Computed values

| compound | system | method | remark | result |
|---|---|---|---|---|
| antiparallel PtSe2 homobilayer switching from AbC AcB to AbC BaC stacking by interlayer sliding | at -4% biaxial strain, sites lettered from the bottom, anions in capitals | r2SCAN+rVV10 | not checked against measurements | peak interlayer shear stress τ_max 401 MPa; monolayer C11^2D 88.8 N/m; monolayer C12^2D 30.5 N/m |
| monolayer HfS2 sliding on monolayer ZrS2 from the antiparallel AbC AcB to the antiparallel AbC BaC configuration | sites lettered from the bottom, anions in capitals, strained to a common lattice | DFT-LDA | not checked against measurements | peak interlayer shear stress (out of AbC AcB stacking) 260 MPa |
| an antiparallel bilayer of SnS2 sliding from AbC AcB to AbC BaC stacking | at +2% biaxial strain, sites lettered from the bottom, anions in capitals | r2SCAN+rVV10 | not checked against measurements | peak interlayer shear stress τ_max 369 MPa; monolayer C11^2D 69.7 N/m; monolayer C12^2D 16.1 N/m |
| bilayer α-In2Se3 (tetrahedral sides facing away from each other) sliding from AbBcA BaCcB to AbBcA CbAaC stacking | under a vertical pressure of 0.5 GPa, sites lettered from the bottom, anions in capitals | rev-vdW-DF2 | not checked against measurements; a layer's own planes slip at some shifts, so it may keep its form only by symmetry; sensitive to the choice of valence shells | peak interlayer shear stress τ_max 465 MPa |
| parallel-oriented vdW heterobilayer of SnS2 on GaS whose stacking order changes from AbbA BcA to AbbA CaB by in-plane translation | sites lettered from the bottom, anions in capitals, strained to a common lattice | r2SCAN+rVV10 | not checked against measurements; the shear stress is rough | peak interlayer shear stress (out of AbbA BcA stacking) 305 MPa |